DFT results

As measured, LaPd2Ge2 (I4/mmm) has a = 4.338, c = 10.063 Å (CeAl2Ga2 type).
Q: What does PBE give for LaPd2Ge2 [I4/mmm]?
A: The lattice parameter a is 4.410 angstrom, the cell parameter along the c axis is 10.20 angstrom, the crystal density is 8.326 g cm⁻³, the average distance from each atom to its closest neighbor is 2.708 angstrom and the shortest nearest-neighbor distance is 2.536 angstrom.

Task: estimate the PBE result for N replacing O (next to 1 Mg and 3 Zn) in MgZn3O4 [Pmm2] (on 1 of 16 sublattice sites).
Answer: lattice parameter a 3.293 angstrom, unit-cell parameter b 6.552 angstrom, cell parameter along the c axis 4.582 angstrom, ⟨dNN⟩ (dopant site, 4-fold coordination) 1.995 angstrom and relative variation of the volume per atom 0.267 %

Q: What does r2SCAN give for a sheet of BiSbS3?
A: The lattice parameter a is 3.931 angstrom, the unit-cell parameter b is 7.204 angstrom and the thickness excluding van der Waals radii is 6.498 angstrom.

As measured, HfN (Fm-3m) has a = 4.518 Å (fcc) and a density of 13.936 g/cm³ (NaCl type, powder, 302 K, X-ray diffraction).
Task: estimate the PBEsol result for rock-salt HfN [Fm-3m].
Answer: lattice parameter a 4.501 angstrom, crystal density 14.02 g cm⁻³, average distance from each atom to its closest neighbor 2.251 angstrom and average nearest-neighbor distance around Hf (CN = 6) 2.251 angstrom

Task: estimate the PBEsol result for Si replacing As in Mg3AsSb [Pm] (on 1 of 6 sublattice sites).
Answer: lattice parameter a 4.273 angstrom, unit-cell parameter b 4.649 angstrom, cell parameter along the c axis 6.584 angstrom, ⟨dNN⟩ (dopant site, 6-fold coordination) 2.616 angstrom and relative variation of the volume per atom -0.264 %

Q: What does PBEsol give for O replacing N (next to 6 Hf) in Hf3ZrN4 [Pm-3m] (on 1 of 16 sublattice sites)?
A: The lattice parameter a is 4.514 angstrom, the ⟨dNN⟩ (dopant site, 6-fold coordination) is 2.345 angstrom and the relative variation of the volume per atom is 0.158 %.

Task: estimate the r²SCAN+rVV10 result for F replacing O (next to 2 Mg) in MgSn4GeO6 [Pmm2] (on 1 of 12 sublattice sites).
Answer: lattice parameter a 3.685 angstrom, unit-cell parameter b 11.16 angstrom, cell parameter along the c axis 4.992 angstrom, ⟨dNN⟩ (dopant site, 2-fold coordination) 1.889 angstrom and relative variation of the volume per atom 3.332 %

Task: estimate the PBEsol result for Au substituting for Ni in CoNiSi4 [R-3m] (1 in 4).
Answer: lattice parameter a 3.817 angstrom, cell parameter along the c axis 18.79 angstrom, ⟨dNN⟩ (dopant site, 8-fold coordination) 2.494 angstrom and relative variation of the volume per atom 4.097 %